Computed values

compound & symmetry & system & theory & remark & substitutional energy [eV] \\
\hline
Ba4PbSeI2 & P2/m & Cl on the I site (site 1 of 2), site fraction 1/8 & r2SCAN+rVV10 & - & -0.4 \\
LaRhAgGa2 & Cmme & Cu on the Ag site, site fraction 1/6 & SevenNet-l3i5 (machine-learned potential) & - & -0.3 \\
NaBS2 & R-3c & Se substituting for S (2-fold site), 1 in 24 & r2SCAN & - & 0.7 \\
TaSnPtS6 & P1 & Nb on the Ta site, site fraction 1/4 & rVV10 & doubtful: it relaxed to a cell whose proportions differ from the given one's by over 8% & -0.1 \\